At the HSEsol level, Zn6S3Te2Se in P31m, No. 157 shows a calculated band gap of 1.54 eV.